In-Ga-O in the amorphous phase (In:Ga at. ratio 2:1), In atom (bonded to 7 O at 2.15 to 2.60 Å), quenched structure 5, no defects | r2SCAN with semicore states (remark: such values missed their lab check, which had only other elements; a learned potential made the glass) | nuclear quadrupole interaction constant C_Q(¹¹⁵In) 234 MHz